Within DFT (r2SCAN), TiRhIr (P63/mmc, No. 194) is found to have a states at the Fermi level per eV per atom of its element (Ti 3d) of 0.45, a states at the Fermi level per eV per atom of its element (Rh 4d) of 0.34 and a states at the Fermi level per eV per atom of its element (Ir 5d) of 0.35. La2Ni3PdGa4 (P-4m2) was studied in DFT (r2SCAN), where its states at the Fermi level per eV per atom of its element (La 5d) equals 0.84, its states at the Fermi level per eV per atom of its element (La 4f) equals 0.091, its states at the Fermi level per eV per atom of its element (Ni 3d) equals 0.64, its states at the Fermi level per eV per atom of its element (Pd 4d) equals 0.32, its states at the Fermi level per eV per atom of its element (Ga 4s) equals 0.054 and its states at the Fermi level per eV per atom of its element (Ga 4p) equals 0.65. Ti3TaC (C2/m, No. 12) was studied in DFT (r2SCAN), where its states at the Fermi level per eV per atom of its element (Ti 3d) equals 1.23, its states at the Fermi level per eV per atom of its element (Ta 5d) equals 0.85 and its states at the Fermi level per eV per atom of its element (C 2p) equals 0.10. SrMg2Ir2 (I4/mmm, No. 139) was studied in DFT (r2SCAN), where its states at the Fermi level per eV per atom of its element (Sr 4d) equals 0.055 and its states at the Fermi level per eV per atom of its element (Ir 5d) equals 0.32. ErNi4P2 (P42/mnm, No. 136) was studied in DFT (r2SCAN), where its states at the Fermi level per eV per atom of its element (Er 5d) equals 0.50, its states at the Fermi level per eV per atom of its element (Ni 3d) equals 0.83 and its states at the Fermi level per eV per atom of its element (P 3p) equals 0.38. Within DFT (r2SCAN), Sr2MgAu4Zn3 (P-4m2) is found to have a states at the Fermi level per eV per atom of its element (Sr 4d) of 0.55, a states at the Fermi level per eV per atom of its element (Au 5d) of 0.051 and a states at the Fermi level per eV per atom of its element (Zn 3d) of 0.005. ordered Cs1.5Li0.5US3 (C2/m, No. 12) was studied in r2SCAN+rVV10, where its states at the Fermi level per eV per atom of its element (U 6d) equals 0.061, its states at the Fermi level per eV per atom of its element (U 5f) equals 0.83 and its states at the Fermi level per eV per atom of its element (S 3p) equals 0.033. Within DFT (r2SCAN), Ta4AlC3 MAX phase is found to have a states at the Fermi level per eV per atom of its element (Ta 5d) of 0.38, a states at the Fermi level per eV per atom of its element (Al 3p) of 0.059 and a states at the Fermi level per eV per atom of its element (C 2p) of 0.087. Within DFT (r2SCAN), Ni3AsSe (Pmc21, No. 26) is found to have a states at the Fermi level per eV per atom of its element (Ni 3d) of 0.83, a states at the Fermi level per eV per atom of its element (As 4s) of 0.060, a states at the Fermi level per eV per atom of its element (As 4p) of 0.40 and a states at the Fermi level per eV per atom of its element (Se 4p) of 0.53. Within DFT (r2SCAN), Ti4W2Ga3C3 (C2/c, No. 15) is found to have a states at the Fermi level per eV per atom of its element (Ti 3d) of 0.53, a states at the Fermi level per eV per atom of its element (W 5d) of 0.47, a states at the Fermi level per eV per atom of its element (Ga 4s) of 0.008, a states at the Fermi level per eV per atom of its element (Ga 4p) of 0.13 and a states at the Fermi level per eV per atom of its element (C 2p) of 0.051. Y3Au2Zn2Si4 (Immm, No. 71) was studied in DFT (r2SCAN), where its states at the Fermi level per eV per atom of its element (Y 4d) equals 0.65, its states at the Fermi level per eV per atom of its element (Au 5d) equals 0.10, its states at the Fermi level per eV per atom of its element (Zn 3d) equals 0.016 and its states at the Fermi level per eV per atom of its element (Si 3p) equals 0.19. VCu (P21/m, No. 11) was studied in DFT (r2SCAN), where its states at the Fermi level per eV per atom of its element (V 3d) equals 0.73 and its states at the Fermi level per eV per atom of its element (Cu 3d) equals 0.13.